c-BN, point defect N_{B}, spin-polarized, total moment 0 μB at charge state +2 and 1 μB at charge state +1 by DD-r2SCAN (remark: such values missed their lab check) → vertical emission energy for radiative electron capture at charge state +2 1.89 eV, vertical photoionization energy for electron emission from charge state +1 6.45 eV, vertical transition energy for radiative hole capture, initial charge state +1 0.23 eV, vertical hole photoionization energy of the defect in charge state +2 4.79 eV